First-principles data

We ran PBEsol + Boltzmann transport with a constant mean free path on Pb3Lu5 (P6_3/mcm) (r2SCAN structure) (remark: the same calculation in r2SCAN missed its lab check) and found that its low-field Hall coefficient R0 for H ∥ a at T = 295 K is -9.46 ×10⁻¹⁰ m³/C, its ordinary weak-field Hall coefficient at 295 K with the field along the c axis (negative for electron-like carriers) is -7.68 ×10⁻¹⁰ m³/C and its orientationally averaged weak-field ordinary Hall coefficient at 295 K is -8.87 ×10⁻¹⁰ m³/C.
When Al5Mo (R-3c) (r2SCAN structure) is calculated with PBEsol + Boltzmann transport with a constant relaxation time (remark: the same calculation in r2SCAN missed its lab check on Hall coefficients for a constant mean free path), the low-field Hall coefficient R0 for H ∥ a at T = 295 K is -1.93 ×10⁻¹⁰ m³/C, the ordinary weak-field Hall coefficient at 295 K with the field along the c axis (negative for electron-like carriers) is -2.86 ×10⁻¹⁰ m³/C and the orientationally averaged weak-field ordinary Hall coefficient at 295 K is -2.24 ×10⁻¹⁰ m³/C.
We ran r2SCAN+SOC + Boltzmann transport with a constant relaxation time on Ga8Ag3Y3 (Immm) (r2SCAN structure, axes a < b < c) (remark: the same calculation in r2SCAN missed its lab check on Hall coefficients for a constant mean free path) and found that its low-field Hall coefficient R0 for H ∥ a at T = 295 K is -15.2 ×10⁻¹⁰ m³/C, its ordinary RH at 295 K (H ∥ b, low-field limit, negative if electron-like) is -5.90 ×10⁻¹⁰ m³/C, its ordinary weak-field Hall coefficient at 295 K with the field along the c axis (negative for electron-like carriers) is -15.1 ×10⁻¹⁰ m³/C and its orientationally averaged weak-field ordinary Hall coefficient at 295 K is -12.0 ×10⁻¹⁰ m³/C.
We ran PBEsol + Boltzmann transport with a constant relaxation time on Sn2Ir (Fm-3m) (r2SCAN structure) (remark: the same calculation in r2SCAN missed its lab check on Hall coefficients for a constant mean free path) and found that its ordinary low-field Hall coefficient RH at 295 K (negative for electrons) is 3.64 ×10⁻¹⁰ m³/C.
We ran PBEsol + Boltzmann transport with a constant mean free path on SrCu2Ge2 (I4/mmm) (r2SCAN structure) (remark: the same calculation in r2SCAN missed its lab check) and found that its low-field Hall coefficient R0 for H ∥ a at T = 295 K is 1.32 ×10⁻¹⁰ m³/C, its ordinary weak-field Hall coefficient at 295 K with the field along the c axis (negative for electron-like carriers) is -0.466 ×10⁻¹⁰ m³/C and its orientationally averaged weak-field ordinary Hall coefficient at 295 K is 0.724 ×10⁻¹⁰ m³/C.
We ran PBEsol + Boltzmann transport with a constant mean free path on breithauptite (nickel monoantimonide) (P6_3/mmc) (r2SCAN structure) (remark: the same calculation in r2SCAN missed its lab check; the mean Hall coefficient's sign depends on the scattering that is assumed) and found that its low-field Hall coefficient R0 for H ∥ a at T = 295 K is 0.483 ×10⁻¹⁰ m³/C, its ordinary weak-field Hall coefficient at 295 K with the field along the c axis (negative for electron-like carriers) is -1.05 ×10⁻¹⁰ m³/C and its orientationally averaged weak-field ordinary Hall coefficient at 295 K is -0.027 ×10⁻¹⁰ m³/C.
We ran r2SCAN+SOC + Boltzmann transport with a constant mean free path on HfNi2Sb (P6_3/mmc) (r2SCAN structure) (remark: the same calculation in r2SCAN missed its lab check; so anisotropic that a polycrystal's value can lie far from the mean) and found that its low-field Hall coefficient R0 for H ∥ a at T = 295 K is 2.18 ×10⁻¹⁰ m³/C, its ordinary weak-field Hall coefficient at 295 K with the field along the c axis (negative for electron-like carriers) is 4.98 ×10⁻¹⁰ m³/C and its orientationally averaged weak-field ordinary Hall coefficient at 295 K is 3.12 ×10⁻¹⁰ m³/C.
When AgLuSi (P-62m) (r2SCAN structure) is calculated with r2SCAN + Boltzmann transport with a constant mean free path (remark: this method missed its lab check; the bands' parts of the mean Hall coefficient nearly cancel, so unequal scattering could change even its sign; so anisotropic that a polycrystal's value can lie far from the mean), the low-field Hall coefficient R0 for H ∥ a at T = 295 K is -35.2 ×10⁻¹⁰ m³/C, the ordinary weak-field Hall coefficient at 295 K with the field along the c axis (negative for electron-like carriers) is 62.0 ×10⁻¹⁰ m³/C and the orientationally averaged weak-field ordinary Hall coefficient at 295 K is -2.82 ×10⁻¹⁰ m³/C.
When BaAs3 (C2/m) (r2SCAN structure, axes c < b < a) is calculated with r2SCAN+SOC + Boltzmann transport with a constant relaxation time (remark: the same calculation in r2SCAN missed its lab check on Hall coefficients for a constant mean free path; without dispersion, so weakly bound layers or chains may lie too far apart; its Fermi surface is small, so slight doping could change this greatly; it has a gap, or nearly one, in some functional, so may be no metal; so anisotropic that a polycrystal's value can lie far from the mean), the orientationally averaged weak-field ordinary Hall coefficient at 295 K is -345 ×10⁻¹⁰ m³/C.
When rhodium ditelluride (Pa-3) (r2SCAN structure) is calculated with LAK + Boltzmann transport with a constant mean free path (remark: the same calculation in r2SCAN missed its lab check), the ordinary low-field Hall coefficient RH at 295 K (negative for electrons) is -1.79 ×10⁻¹⁰ m³/C.
When Ba2MgIr4Ge4 (Cmcm) (r2SCAN structure, axes b < a < c) is calculated with LAK + Boltzmann transport with a constant mean free path (remark: the same calculation in r2SCAN missed its lab check; a component's sign depends on the scattering that is assumed; so anisotropic that a polycrystal's value can lie far from the mean), the low-field Hall coefficient R0 for H ∥ a at T = 295 K is 7.08 ×10⁻¹⁰ m³/C, the ordinary RH at 295 K (H ∥ b, low-field limit, negative if electron-like) is 7.92 ×10⁻¹⁰ m³/C, the ordinary weak-field Hall coefficient at 295 K with the field along the c axis (negative for electron-like carriers) is 9.94 ×10⁻¹⁰ m³/C and the orientationally averaged weak-field ordinary Hall coefficient at 295 K is 8.31 ×10⁻¹⁰ m³/C.
We ran PBEsol + Boltzmann transport with a constant relaxation time on RuHfSi (P-62m) (r2SCAN structure) (remark: the same calculation in r2SCAN missed its lab check on Hall coefficients for a constant mean free path; so anisotropic that a polycrystal's value can lie far from the mean) and found that its low-field Hall coefficient R0 for H ∥ a at T = 295 K is -0.820 ×10⁻¹⁰ m³/C, its ordinary weak-field Hall coefficient at 295 K with the field along the c axis (negative for electron-like carriers) is -8.07 ×10⁻¹⁰ m³/C and its orientationally averaged weak-field ordinary Hall coefficient at 295 K is -3.24 ×10⁻¹⁰ m³/C.
When PdYGe (Imm2) (r2SCAN structure, axes a < c < b) is calculated with HSE06 + Boltzmann transport with a constant relaxation time (remark: the same calculation in r2SCAN missed its lab check on Hall coefficients for a constant mean free path; so anisotropic that a polycrystal's value can lie far from the mean), the low-field Hall coefficient R0 for H ∥ a at T = 295 K is 6.87 ×10⁻¹⁰ m³/C, the ordinary RH at 295 K (H ∥ b, low-field limit, negative if electron-like) is 14.5 ×10⁻¹⁰ m³/C, the ordinary weak-field Hall coefficient at 295 K with the field along the c axis (negative for electron-like carriers) is 10.2 ×10⁻¹⁰ m³/C and the orientationally averaged weak-field ordinary Hall coefficient at 295 K is 10.5 ×10⁻¹⁰ m³/C.
We ran r2SCAN + Boltzmann transport with a constant mean free path on L12 LaSn3 (Pm-3m) (r2SCAN structure) (remark: this method missed its lab check) and found that its ordinary low-field Hall coefficient RH at 295 K (negative for electrons) is -0.949 ×10⁻¹⁰ m³/C.
When Ba5Pb3 (I4/mcm) (r2SCAN structure) is calculated with HSE06 + Boltzmann transport with a constant relaxation time (remark: the same calculation in r2SCAN missed its lab check on Hall coefficients for a constant mean free path; the structure isn't fully relaxed; its Fermi surface is small, so slight doping could change this greatly; so anisotropic that a polycrystal's value can lie far from the mean), the low-field Hall coefficient R0 for H ∥ a at T = 295 K is -193 ×10⁻¹⁰ m³/C, the ordinary weak-field Hall coefficient at 295 K with the field along the c axis (negative for electron-like carriers) is 148 ×10⁻¹⁰ m³/C and the orientationally averaged weak-field ordinary Hall coefficient at 295 K is -79.2 ×10⁻¹⁰ m³/C.
When α-ditantalum carbide (r2SCAN structure) is calculated with r2SCAN+SOC + Boltzmann transport with a constant relaxation time (remark: the same calculation in r2SCAN missed its lab check on Hall coefficients for a constant mean free path), the low-field Hall coefficient R0 for H ∥ a at T = 295 K is -44.7 ×10⁻¹⁰ m³/C, the ordinary weak-field Hall coefficient at 295 K with the field along the c axis (negative for electron-like carriers) is -30.7 ×10⁻¹⁰ m³/C and the orientationally averaged weak-field ordinary Hall coefficient at 295 K is -40.0 ×10⁻¹⁰ m³/C.
When CuMg2 (Fddd) (r2SCAN structure, axes a < b < c) is calculated with PBEsol + Boltzmann transport with a constant relaxation time (remark: the same calculation in r2SCAN missed its lab check on Hall coefficients for a constant mean free path), the low-field Hall coefficient R0 for H ∥ a at T = 295 K is 0.114 ×10⁻¹⁰ m³/C, the ordinary RH at 295 K (H ∥ b, low-field limit, negative if electron-like) is -0.553 ×10⁻¹⁰ m³/C, the ordinary weak-field Hall coefficient at 295 K with the field along the c axis (negative for electron-like carriers) is -2.13 ×10⁻¹⁰ m³/C and the orientationally averaged weak-field ordinary Hall coefficient at 295 K is -0.858 ×10⁻¹⁰ m³/C.
We ran HSE06 + Boltzmann transport with a constant mean free path on 1T-Nb2CS2 (r2SCAN structure) (remark: the same calculation in r2SCAN missed its lab check; without dispersion, so weakly bound layers or chains may lie too far apart; so anisotropic that a polycrystal's value can lie far from the mean; numerically unsure, as it hardly conducts in one direction) and found that its low-field Hall coefficient R0 for H ∥ a at T = 295 K is -5.46 ×10⁻¹⁰ m³/C, its ordinary weak-field Hall coefficient at 295 K with the field along the c axis (negative for electron-like carriers) is -5.28 ×10⁻¹⁰ m³/C and its orientationally averaged weak-field ordinary Hall coefficient at 295 K is -5.40 ×10⁻¹⁰ m³/C.
When filled skutterudite Os4LaAs12 (r2SCAN structure) is calculated with PBEsol + Boltzmann transport with a constant relaxation time (remark: the same calculation in r2SCAN missed its lab check on Hall coefficients for a constant mean free path), the ordinary low-field Hall coefficient RH at 295 K (negative for electrons) is 15.1 ×10⁻¹⁰ m³/C.
We ran r2SCAN + Boltzmann transport with a constant relaxation time on W2As3 (C2/m) (r2SCAN structure, axes b < c < a) (remark: this method missed its lab check on Hall coefficients for a constant mean free path; a component's sign depends on the scattering that is assumed) and found that its orientationally averaged weak-field ordinary Hall coefficient at 295 K is -0.348 ×10⁻¹⁰ m³/C.
When Y3Cu4Si4 (Immm) (r2SCAN structure, axes a < b < c) is calculated with r2SCAN+SOC + Boltzmann transport with a constant mean free path (remark: the same calculation in r2SCAN missed its lab check; so anisotropic that a polycrystal's value can lie far from the mean), the low-field Hall coefficient R0 for H ∥ a at T = 295 K is 4.43 ×10⁻¹⁰ m³/C, the ordinary RH at 295 K (H ∥ b, low-field limit, negative if electron-like) is 7.28 ×10⁻¹⁰ m³/C, the ordinary weak-field Hall coefficient at 295 K with the field along the c axis (negative for electron-like carriers) is 12.4 ×10⁻¹⁰ m³/C and the orientationally averaged weak-field ordinary Hall coefficient at 295 K is 8.05 ×10⁻¹⁰ m³/C.
When Ru3LaSi2 (P6/mmm) (r2SCAN structure) is calculated with r2SCAN+SOC + Boltzmann transport with a constant relaxation time (remark: the same calculation in r2SCAN missed its lab check on Hall coefficients for a constant mean free path; the mean Hall coefficient's sign depends on the scattering that is assumed; so anisotropic that a polycrystal's value can lie far from the mean), the low-field Hall coefficient R0 for H ∥ a at T = 295 K is 7.94 ×10⁻¹⁰ m³/C, the ordinary weak-field Hall coefficient at 295 K with the field along the c axis (negative for electron-like carriers) is -12.1 ×10⁻¹⁰ m³/C and the orientationally averaged weak-field ordinary Hall coefficient at 295 K is 1.26 ×10⁻¹⁰ m³/C.
We ran PBEsol + Boltzmann transport with a constant mean free path on Ni3Hf (R-3m) (r2SCAN structure) (remark: the same calculation in r2SCAN missed its lab check; the mean Hall coefficient's sign depends on the scattering that is assumed; so anisotropic that a polycrystal's value can lie far from the mean) and found that its low-field Hall coefficient R0 for H ∥ a at T = 295 K is -6.44 ×10⁻¹⁰ m³/C, its ordinary weak-field Hall coefficient at 295 K with the field along the c axis (negative for electron-like carriers) is 14.2 ×10⁻¹⁰ m³/C and its orientationally averaged weak-field ordinary Hall coefficient at 295 K is 0.438 ×10⁻¹⁰ m³/C.
When CaPtGe (Pnma) (r2SCAN structure, axes b < a < c) is calculated with PBEsol + Boltzmann transport with a constant mean free path (remark: the same calculation in r2SCAN missed its lab check; a component's sign depends on the scattering that is assumed), the low-field Hall coefficient R0 for H ∥ a at T = 295 K is 4.03 ×10⁻¹⁰ m³/C, the ordinary RH at 295 K (H ∥ b, low-field limit, negative if electron-like) is -0.842 ×10⁻¹⁰ m³/C, the ordinary weak-field Hall coefficient at 295 K with the field along the c axis (negative for electron-like carriers) is -2.72 ×10⁻¹⁰ m³/C and the orientationally averaged weak-field ordinary Hall coefficient at 295 K is 0.156 ×10⁻¹⁰ m³/C.